Simulation summary

With HSE06 on r2SCAN geometries, we obtain for an O atom (bonded to 2 Ga and 2 Zn; 2.30 Å from the defect) at an O vacancy holding one H (charge +1; as H on metal; the missing O was bonded to 1 Ga and 2 Zn; nearest metals Ga at 1.5 Å, Zn at 2.0 Å, Zn at 2.6 Å, Ga at 2.9 Å and Ga at 2.9 Å) in melt-quenched amorphous InGaZnO₄ (quench rate 3 K/ps) (remark: such values missed their lab check; a learned potential made the glass; includes a lasting rearrangement of the glass) a C_Q (e²qQ/h) of ¹⁷O of 3.48 MHz.